DFT results

Crystal, System, Functional, Remark, Result
a free-standing (-111) film of 6 cation layers cut from monoclinic (P21/c) HfO2, "2×1 cell, bare", r2SCAN+rVV10, not checked against measurements, "cation interlayer distance d_1,2, counted from the surface and averaged over the two sides of the slab 3.151 Å; cation interlayer distance d_2,3, counted from the surface and averaged over the two sides of the slab 3.139 Å; cation interlayer distance d_3,4, counted from the surface and averaged over the two sides of the slab 3.140 Å"
"freestanding Hf₀.₅Zr₀.₅O₂ membrane with (001) faces and 8 cation layers, derived from the monoclinic P21/c polymorph", "cations ordered in alternating Hf and Zr planes, 2 H₂O per surface, in-plane cell area 27 Å²", r2SCAN+rVV10, not checked against measurements; sensitive to the arrangement of H, "distance between cation planes 1 and 2, counting from the side with the higher vacuum potential 2.628 Å; distance between cation planes 2 and 3, counting from the side with the higher vacuum potential 2.603 Å; distance between cation planes 3 and 4, counting from the side with the higher vacuum potential 2.603 Å; distance between cation planes 4 and 5, counting from the side with the higher vacuum potential 2.600 Å; distance between cation planes 5 and 6, counting from the side with the higher vacuum potential 2.602 Å; distance between cation planes 6 and 7, counting from the side with the higher vacuum potential 2.602 Å"
antipolar Pbca ZrO₂ (010) slab in vacuum (4 cation layers), "Miller indices referred to a 10.1 × 5.3 × 5.1 Å cell, clean surface", r2SCAN+rVV10, not checked against measurements, "cation interlayer distance d_1,2, counted from the surface and averaged over the two sides of the slab 2.514 Å; cation interlayer distance d_2,3, counted from the surface and averaged over the two sides of the slab 2.659 Å"
free-standing (100) film of 2 cation layers cut from body-centred tetragonal (P42/mnm) ZnO, "Miller indices referred to a 5.5 × 5.5 × 3.3 Å cell, clean surface", r2SCAN+rVV10, not checked against measurements, "cation interlayer distance d_1,2, counted from the surface and averaged over the two sides of the slab 2.447 Å"
free-standing wurtzite (P6_3mc) GaN(0001) slab with 6 cation layers, "2×2 slab, Cl⁻ on the positive side and H⁺ on the negative side, each at a coverage of 3 per 35 Å²", r2SCAN+rVV10, not checked against measurements, interlayer spacing between cation layers 1 and 2 (numbered from the positively polarized surface) 2.613 Å; interlayer spacing between cation layers 2 and 3 (numbered from the positively polarized surface) 2.594 Å; interlayer spacing between cation layers 3 and 4 (numbered from the positively polarized surface) 2.593 Å; interlayer spacing between cation layers 4 and 5 (numbered from the positively polarized surface) 2.592 Å; interlayer spacing between cation layers 5 and 6 (numbered from the positively polarized surface) 2.598 Å
free-standing wurtzite (P6_3mc) AlN(0001) slab with 6 cation layers, "2×2 slab, Cl⁻ on the positive side and H⁺ on the negative side, each at a coverage of 2 per 33 Å²", r2SCAN+rVV10, not checked against measurements, interlayer spacing between cation layers 1 and 2 (numbered from the positively polarized surface) 2.403 Å; interlayer spacing between cation layers 2 and 3 (numbered from the positively polarized surface) 2.439 Å; interlayer spacing between cation layers 3 and 4 (numbered from the positively polarized surface) 2.430 Å; interlayer spacing between cation layers 4 and 5 (numbered from the positively polarized surface) 2.436 Å; interlayer spacing between cation layers 5 and 6 (numbered from the positively polarized surface) 2.411 Å
a free-standing (001) film of 10 cation layers cut from α-PbO2-type (Pbcn) TiO2, "indexed on a 4.5 × 5.5 × 4.9 Å cell, bare", r2SCAN+rVV10, not checked against measurements, "cation interlayer distance d_1,2, counted from the surface and averaged over the two sides of the slab 2.365 Å; cation interlayer distance d_2,3, counted from the surface and averaged over the two sides of the slab 2.492 Å; cation interlayer distance d_3,4, counted from the surface and averaged over the two sides of the slab 2.420 Å; cation interlayer distance d_4,5, counted from the surface and averaged over the two sides of the slab 2.455 Å; cation interlayer distance d_5,6, counted from the surface and averaged over the two sides of the slab 2.432 Å"
unsupported (110) slab of rutile SnO₂ (space group P42/mnm) containing 4 cation layers, "pristine surfaces, 2D lattice optimized, areas of the initial as-cut cell", r2SCAN+rVV10, not checked against measurements, "cation interlayer distance d_1,2, counted from the surface and averaged over the two sides of the slab 3.410 Å; cation interlayer distance d_2,3, counted from the surface and averaged over the two sides of the slab 3.374 Å"
"free-standing α-Al₂O₃(112̄0) thin film (corundum, R3̄c, 6 cation layers)", "indexing cell: 4.8 × 4.8 × 13.0 Å, adsorbate: O (as peroxide), coverage per face: 1 O per 36 Å² cell", r2SCAN+rVV10, not checked against measurements, "cation interlayer distance d_1,2, counted from the surface and averaged over the two sides of the slab 2.401 Å; cation interlayer distance d_2,3, counted from the surface and averaged over the two sides of the slab 2.380 Å; cation interlayer distance d_3,4, counted from the surface and averaged over the two sides of the slab 2.374 Å"